First-principles data

crystal, symmetry, system, method, result
Co₃Cu₅, P2/m, -, HSE06 hybrid DFT, theoretical bandgap energy 0.00 eV
InLaO₃, Imma, -, HSE06 hybrid DFT, theoretical bandgap energy 4.24 eV
CuKTe, P6₃/mmc, -, BLYP, "theoretical direct gap Eg,dir 0.638 eV"
HfMn₂, P6₃/mmc, "(101̄0) facet, thickness t = 12.6 Å", DFT (PBEsol), WF 3.80 eV